Computed values

Zr2TiPd4Sb4 (I-42m), n-type carriers by HSE06 + spin-orbit coupling => Seebeck coefficient at 300 K (doping 1e+18 per cm³) -457 μV/K, Seebeck coefficient at 300 K (doping 1e+19 per cm³) -277 μV/K, Seebeck coefficient at 300 K (doping 1e+20 per cm³) -154 μV/K, Seebeck coefficient at 300 K (doping 1e+21 per cm³) -65 μV/K
Ca3La3(BO3)5 (P63mc) by DFT-r2SCAN (remark: signs depend on the cell's orientation) => ions' part of the Pockels coefficient (r13) 0.22 pm/V, ions' part of the Pockels coefficient (r33) 0.27 pm/V, ions' part of the Pockels coefficient (r51) -0.34 pm/V
ScSnNbO6 (P42nm), at 300 K by DFT-r2SCAN => lattice thermal conductivity (a) 12 W/(m K), lattice thermal conductivity (b) 12 W/(m K), lattice thermal conductivity (c) 12 W/(m K)
ordered Ba0.75Ca0.25O (Amm2), holes by r2SCAN + spin-orbit coupling => highest power factor over relaxation time (300 K) 25 ×10¹⁰ W/(m K² s), highest power factor over relaxation time (600 K) 65 ×10¹⁰ W/(m K² s), highest power factor over relaxation time (900 K) 100 ×10¹⁰ W/(m K² s)
Sr2Ca2SbAsO (I4mm), at 600 K by r2SCAN+rVV10 => cubic forces at classical thermal displacements percent of harmonic 22, four phonon percent of heat carrying phonons scattering 19, tunnelling percent of conductivity 10
BaTaSe3 (P63/mmc) by r2SCAN + spin-orbit coupling (remark: The undoped crystal's own electrons and holes change the coefficient by 10 μV/K or more up to 10²¹ per cm³ at 300 K, up to 10²¹ at 600 K and up to 10²¹ at 900 K, and the second set's often at heavier doping and lower temperature too. Those values, of which some even have their sign reversed, hang on the overlap, and on giving electrons and holes the same relaxation time. r2SCAN can close a real gap) => undoped Seebeck coefficient (a, 300 K) -27 μV/K, undoped Seebeck coefficient (a, 600 K) -50 μV/K, undoped Seebeck coefficient (a, 900 K) -67 μV/K, undoped Seebeck coefficient (c, 300 K) 15 μV/K, undoped Seebeck coefficient (c, 600 K) 28 μV/K, undoped Seebeck coefficient (c, 900 K) 33 μV/K
ZnSnSbAs (I212121), at 600 K by r2SCAN+rVV10 => frequency below which heat is carried (50%) 35 cm-1, frequency below which heat is carried (90%) 84 cm-1
Cs3SbS3 (P213) by r2SCAN+rVV10 and r2SCAN (remark: signs depend on the cell's orientation) => piezoelectric stress coefficient (e14) 0.04 C/m²
MnGa4O8 (C2/m), at 300 K by r2SCAN+U => frequency below which heat is carried in 100 nm grains (50%) 119 cm-1, frequency below which heat is carried in 100 nm grains (90%) 273 cm-1
PdS2 (C2/m), at 300 K by r2SCAN+rVV10 => frequency below which heat is carried (50%) 74 cm-1, frequency below which heat is carried (90%) 145 cm-1
YAsS3 (Ama2) by r2SCAN+rVV10 => mean on site force constant (Y) 136 N/m, mean on site force constant (As) 184 N/m, mean on site force constant (S) 116 N/m
Y5Ge3 (P63/mcm) by DFT-r2SCAN => highest phonon frequency 215 cm-1, mean phonon frequency 135 cm-1, Debye temperature of the mean phonon frequency 260 K, widest phonon gap 0 cm-1, zero point energy 25.2 meV/atom, isochoric specific heat at 298 K 0.290 J/(g K) [experiment: Debye temperature 175 K (characteristic temperature)]
Cu2FeAlO4 (P-3m1), at 300 K by r2SCAN+U => lattice thermal conductivity (a) 24 W/(m K), lattice thermal conductivity (b) 24 W/(m K), lattice thermal conductivity (c) 42 W/(m K)
CaB5O7F3 (Cmc21), holes by HSE06 + spin-orbit coupling => Seebeck coefficient at 300 K (doping 1e+18 per cm³) 671 μV/K, Seebeck coefficient at 300 K (doping 1e+19 per cm³) 473 μV/K, Seebeck coefficient at 300 K (doping 1e+20 per cm³) 280 μV/K, Seebeck coefficient at 300 K (doping 1e+21 per cm³) 119 μV/K
InOF (Fddd), n-type carriers by HSE06 + spin-orbit coupling => Seebeck coefficient at 600 K (doping 1e+18 per cm³) -419 μV/K, Seebeck coefficient at 600 K (doping 1e+19 per cm³) -227 μV/K, Seebeck coefficient at 600 K (doping 1e+20 per cm³) -77 μV/K
Cd2ZnSe3 (Imm2) by r2SCAN+rVV10 and r2SCAN => largest longitudinal e 0.20 C/m², largest longitudinal d 3.9 pC/N, largest shear d 7.0 pC/N, size of hydrostatic d 0.2 pC/N, largest longitudinal g 44.0 mV m/N, largest thickness coupling k2 0.5 %